Crystal	Case	Functional	Remark	Anharmonic vibrational frequency in the Morse approximation [cm-1]
hydroxylated α-cristobalite SiO2(101) (single silanols, 4.9 OH/nm²)	band of the O-H stretch of hydrogen-bonded OH bonded to Si (one mode per cell) at the reacting site after the step O-HfCl3* + O → O-HfOCl2* + Cl (earlier: HfCl4 binds at O-H and loses Cl as HCl), 1.6 nm² cell	r²SCAN+rVV10	such values missed their lab check in r2SCAN+rVV10; the product may have lower forms; rough for a hydrogen-bonded group	3102